Ag3Cu3Al2 (Pmm2) by PBE => density of states within about 0.2 eV of the Fermi energy 0.323 states/eV per atom
Sn2GePb (Pmm2) by PBE+D3(BJ) => density of states within about 0.2 eV of the Fermi energy 0.154 states/eV per atom, avg. Fermi velocity vF 6.075 10⁵ m/s
SnMoS4 (P-3m1) by LDA => density of states within about 0.2 eV of the Fermi energy 0.235 states/eV per atom
FeCoB2 (Pmc21) by TPSS => density of states within about 0.2 eV of the Fermi energy 0.442 states/eV per atom, spin polarization around the Fermi energy -58.72 %, largest local spin magnetic moment μ_spin 1.196 Bohr magnetons
CoNiSi2 (Pmn21) by PBEsol => density of states within about 0.2 eV of the Fermi energy 0.348 states/eV per atom
Ag4Bi (Ccce) by LDA => density of states within about 0.2 eV of the Fermi energy 0.319 states/eV per atom
HfZrNiAl (F-43m) by r2SCAN => density of states within about 0.2 eV of the Fermi energy 1.626 states/eV per atom, avg. Fermi velocity vF 2.105 10⁵ m/s
rock-salt HfN by r2SCAN+rVV10 => density of states within about 0.2 eV of the Fermi energy 0.289 states/eV per atom
NbW2Mo3 (Cmm2) by PBE => density of states within about 0.2 eV of the Fermi energy 0.496 states/eV per atom
HfTaC2 (P4/mmm), at 20 GPa by PBEsol => density of states within about 0.2 eV of the Fermi energy 0.261 states/eV per atom
HfNb4N5 (I4/mmm), at 3 GPa by PBE => density of states within about 0.2 eV of the Fermi energy 0.372 states/eV per atom
AlB2-type CaGa2 by LDA (remark: doubtful: it relaxed to a cell whose proportions differ from the given one's by over 8%) => density of states within about 0.2 eV of the Fermi energy 0.421 states/eV per atom, avg. Fermi velocity vF 7.310 10⁵ m/s
cubic ScN, -3.6% uniaxial strain along [110], other dimensions held by TPSS => density of states within about 0.2 eV of the Fermi energy 0.026 states/eV per atom
bcc Fe by SCAN => density of states within about 0.2 eV of the Fermi energy 0.884 states/eV per atom, avg. Fermi velocity vF 4.029 10⁵ m/s, spin polarization around the Fermi energy -61.29 %, largest local spin magnetic moment μ_spin 2.652 Bohr magnetons; vs experiment: ordered moment 2.2 μB (bcc, for Fe, 0 K, neutron diffraction)
YZnPb (Imma) by revPBE => density of states within about 0.2 eV of the Fermi energy 0.719 states/eV per atom
TiPdSi2 (Pmn21) by LDA => density of states within about 0.2 eV of the Fermi energy 0.434 states/eV per atom